DFT results

Crystal  Space group  Method  Electron effective mass [m0]
KRbCsSb  F-43m, cubic  PBEsol+D3  0.14
Rh2As2SeS  P21, monoclinic  DFT-r2SCAN  0.50
CdZnMgSe2Te  P1, triclinic  vdW-DF-cx  0.12
ZnNa2GeCl6  R3, rhombohedral  vdW-DF3-opt1  0.83
GaAlSb2  Pmn21  DFT (LDA)  0.14
Au2InGaSe2Te2  C2  DFT-r2SCAN  0.10
Pb3CaF8  Pm-3m, cubic  DFT-r2SCAN  1.86
Pb2Mg2SSe3  P3m1, trigonal  mTASK  0.80